Q: What does r2SCAN give for the Nb1 O8 Ta1 W2(010) surface (Cmm2) (7.0 Å film)?
A: The DOS within ~0.2 eV of E_F is 0.449 states/eV per atom.

Task: estimate the PBEsol result for the (110) surface of TiTaRu2 (P4/mmm) (6.5 Å film).
Answer: DOS within ~0.2 eV of E_F 0.781 states/eV per atom